Crystal  Space group  Method  Remark  Result
Th2S3  Pnma  r²SCAN  the magnetic order is undecided  largest atomic moment 0.06 μB; magnetisation 0.03 T; size of the spin polarisation at Fermi level 22 %; lead of parallel spins over the best other order 2 meV per magnetic atom
MnV₅O₆  Pmmm, #47  r²SCAN+U  -  volume 10 Å³ per atom
FeVO₂F₄  Pc, #7  GGA-PBE  -  formation energy -2.3 eV per atom
scheelite lutetium orthoniobate  I4₁/a, #88  HSE  -  calculated least direct gap 5.45 eV
Sr₃GeO₅  I4cm, #108  r²SCAN  -  electronic permittivity by r2SCAN 3.42
Cs₂OsO₄Cl₂  P4̄, #81  r²SCAN+rVV10  -  volume 29 Å³ per atom
AgZrIO6  P312  HSE06+D3  -  formation energy -1.2 eV per atom
YCu₃Cr₄O₁₂  Im3̄, #204  r²SCAN+U  -  calculated least direct gap 0.72 eV
Y₃Pd₄Ga₇  Immm, #71  r²SCAN  -  magnetic moment 0.0 μB per atom
LaIrSi  P4/nmm  r²SCAN+rVV10  -  magnetic moment 0.0 μB per atom
MnC₆S  Amm2, #38  r²SCAN+rVV10  -  calculated band gap 0.1 eV
RuOF₃  Cmcm, #63  r²SCAN+rVV10  -  magnetic moment 0.0 μB per atom
BaY₂NiO₅  Immm, #71  r²SCAN linear response, mean field  -  mean-field Néel temperature by linear response 278 K
BaCdH₄  P2₁/c, #14  r²SCAN  -  magnetic moment 0.0 μB per atom
MnFeSe2  Cm  HSE  -  calculated band gap 2.7 eV
GeAs2Te4  R-3m  r²SCAN, of the electrons alone, at long wavelengths  -  refractive index 8.140; birefringence 1.893